DFT results

formula & space group & system & functional & remark & result \\
\hline
YHOSe & P2_1/m & - & DFT-PBEsol & - & modulus of rigidity (Hill average) 26.98 GPa; aggregate Young's modulus Y (VRH) 71.29 GPa; νH 0.321; polycrystalline longitudinal elastic wave velocity vl 4.653 km s⁻¹; aggregate shear-wave velocity VS 2.390 km s⁻¹; Debye temperature ΘD from the average sound velocity 314.6 K \\
Na2Mg2PSb & P4mm & - & PET-OMat-S (machine-learned potential) & - & modulus of rigidity (Hill average) 18.46 GPa; aggregate Young's modulus Y (VRH) 46.22 GPa; C11 69.68 GPa; C12 6.04 GPa; C13 17.43 GPa; C33 58.51 GPa \\
La6Al3GaGe2 & C2 & - & PET-MAD-S 1.6 (machine-learned potential) & - & modulus of rigidity (Hill average) 22.75 GPa; aggregate Young's modulus Y (VRH) 59.63 GPa; highest zone-center phonon frequency of the computed cell 239.8 1/cm; ΔH_mix relative to La2AlGa (Amm2) and La2AlGe (Amm2) 1.064 meV/atom; νH 0.311; polycrystalline longitudinal elastic wave velocity vl 3.855 km s⁻¹ \\
CuPdAs & P4/nmm & - & PET-MAD-S 1.6 (machine-learned potential) & doubtful: the cell is unstable against strain in DFT & modulus of rigidity (Hill average) 13.98 GPa; aggregate Young's modulus Y (VRH) 40.48 GPa; C11 161.7 GPa; C12 122.7 GPa; C13 98.28 GPa; C33 211.4 GPa \\
Ga5AlP4Sb2 & Pmm2 & - & MACE-MPA-0 (machine-learned potential) & - & modulus of rigidity (Hill average) 36.11 GPa; aggregate Young's modulus Y (VRH) 92.52 GPa; νH 0.281; Vickers hardness (empirical model) 5.452 GPa; polycrystalline longitudinal elastic wave velocity vl 5.199 km s⁻¹; aggregate shear-wave velocity VS 2.869 km s⁻¹ \\
Mg5Se2Te3 & I-4m2 & - & MACE-MPA-0 (machine-learned potential) & - & modulus of rigidity (Hill average) 14.54 GPa; aggregate Young's modulus Y (VRH) 39.05 GPa; C11 66.25 GPa; C12 23.79 GPa; C13 34.90 GPa; C33 53.33 GPa \\
In2SeMoO8 & Cmmm & - & MACE-MPA-0 (machine-learned potential) & - & modulus of rigidity (Hill average) 63.76 GPa; aggregate Young's modulus Y (VRH) 166.8 GPa; νH 0.308; polycrystalline longitudinal elastic wave velocity vl 6.286 km s⁻¹; aggregate shear-wave velocity VS 3.313 km s⁻¹; Debye temperature ΘD from the average sound velocity 472.8 K \\
CsRbLi4As2 & Pmm2 & - & rVV10+SOC & - & modulus of rigidity (Hill average) 11.51 GPa; aggregate Young's modulus Y (VRH) 28.94 GPa; νH 0.258; polycrystalline longitudinal elastic wave velocity vl 3.349 km s⁻¹; aggregate shear-wave velocity VS 1.914 km s⁻¹; Debye temperature ΘD from the average sound velocity 213.3 K \\
Ti4CuAl5 & P-6m2 & - & MACE-MPA-0 (machine-learned potential) & - & modulus of rigidity (Hill average) 48.64 GPa; aggregate Young's modulus Y (VRH) 126.7 GPa; C11 137.0 GPa; C12 85.01 GPa; C13 75.12 GPa; C33 237.3 GPa \\
Mg2Cd2Hg2Te3S3 & C2 & - & DFT (r2SCAN) & - & modulus of rigidity (Hill average) 15.34 GPa; aggregate Young's modulus Y (VRH) 41.49 GPa; highest zone-center phonon frequency of the computed cell 337.1 1/cm; ΔH_mix relative to MgCdHgS3 (Imm2) and MgCdHgTe3 (Imm2) 23.41 meV/atom; νH 0.353; polycrystalline longitudinal elastic wave velocity vl 3.517 km s⁻¹ \\
Ga3Al4P6Sb & R3m & - & PET-MAD-S 1.6 (machine-learned potential) & - & modulus of rigidity (Hill average) 43.07 GPa; aggregate Young's modulus Y (VRH) 108.4 GPa; C11 138.4 GPa; C12 46.14 GPa; C13 37.38 GPa; C33 154.4 GPa \\
Ba2AlBiO6 & Fm-3m & - & SevenNet-0 (machine-learned potential) & - & modulus of rigidity (Hill average) 76.63 GPa; aggregate Young's modulus Y (VRH) 190.5 GPa; νH 0.243; polycrystalline longitudinal elastic wave velocity vl 5.617 km s⁻¹; aggregate shear-wave velocity VS 3.274 km s⁻¹; Debye temperature ΘD from the average sound velocity 447.7 K \\
Ru2CoCu & R-3m & - & PET-OMat-S (machine-learned potential) & - & modulus of rigidity (Hill average) 108.3 GPa; aggregate Young's modulus Y (VRH) 276.4 GPa; C11 390.1 GPa; C12 139.6 GPa; C13 104.7 GPa; C33 374.8 GPa \\
TaIrAl & Imma & - & PET-OMat-S (machine-learned potential) & - & modulus of rigidity (Hill average) 94.64 GPa; aggregate Young's modulus Y (VRH) 248.4 GPa; νH 0.312; polycrystalline longitudinal elastic wave velocity vl 4.929 km s⁻¹; aggregate shear-wave velocity VS 2.575 km s⁻¹; Debye temperature ΘD from the average sound velocity 343.8 K \\
YSc2AlN4 & R-3m & - & PET-OMat-S (machine-learned potential) & - & modulus of rigidity (Hill average) 118.5 GPa; aggregate Young's modulus Y (VRH) 294.3 GPa; C11 360.1 GPa; C12 125.2 GPa; C13 82.05 GPa; C33 412.3 GPa \\
NaGeAs & R3m & - & DFT-PBEsol & - & modulus of rigidity (Hill average) 23.35 GPa; aggregate Young's modulus Y (VRH) 57.98 GPa; C11 92.19 GPa; C12 20.54 GPa; C13 16.64 GPa \\
W7Ag & C2/m & - & EAM (force field) & - & modulus of rigidity (Hill average) 133.3 GPa; aggregate Young's modulus Y (VRH) 340.8 GPa; νH 0.278; polycrystalline longitudinal elastic wave velocity vl 4.940 km s⁻¹; aggregate shear-wave velocity VS 2.739 km s⁻¹; Debye temperature ΘD from the average sound velocity 358.3 K \\
LaCd2 & Fd-3m & - & PET-OMat-S (machine-learned potential) & - & modulus of rigidity (Hill average) 17.74 GPa; aggregate Young's modulus Y (VRH) 47.62 GPa; C11 81.62 GPa; C12 34.48 GPa; C44 14.66 GPa; νH 0.342 \\
SrMnCoAs2 & F222 & - & SevenNet-0 (machine-learned potential) & - & modulus of rigidity (Hill average) 23.32 GPa; aggregate Young's modulus Y (VRH) 62.07 GPa; highest zone-center phonon frequency of the computed cell 245.1 1/cm; νH 0.331; polycrystalline longitudinal elastic wave velocity vl 3.877 km s⁻¹; aggregate shear-wave velocity VS 1.948 km s⁻¹ \\
AgAuAl2O4 & P-3m1 & (2,2) superlattice & PET-OMat-S (machine-learned potential) & - & modulus of rigidity (Hill average) 71.24 GPa; aggregate Young's modulus Y (VRH) 186.3 GPa; νH 0.308 \\
SrLu2S4 & Fd-3m & - & MACE-MPA-0 (machine-learned potential) & - & modulus of rigidity (Hill average) 13.44 GPa; aggregate Young's modulus Y (VRH) 37.42 GPa; C11 67.63 GPa; C12 52.63 GPa; C44 19.86 GPa; νH 0.392 \\
SrZrBi2O8 & C2/m & - & DFT-PBEsol & doubtful: it relaxed to a cell whose proportions differ from the given one's by over 8% & modulus of rigidity (Hill average) 58.72 GPa; aggregate Young's modulus Y (VRH) 153.8 GPa; νH 0.310; polycrystalline longitudinal elastic wave velocity vl 5.539 km s⁻¹; aggregate shear-wave velocity VS 2.907 km s⁻¹ \\
KRhTe2 & R-3m & - & DFT-PBEsol & - & modulus of rigidity (Hill average) 23.48 GPa; aggregate Young's modulus Y (VRH) 59.93 GPa; C11 104.0 GPa; C12 32.68 GPa; C13 26.74 GPa \\
NaBC & P-6m2 & - & PET-OMat-S (machine-learned potential) & - & modulus of rigidity (Hill average) 105.8 GPa; aggregate Young's modulus Y (VRH) 252.1 GPa; C11 467.3 GPa; C12 75.13 GPa; C13 7.14 GPa; C33 216.9 GPa \\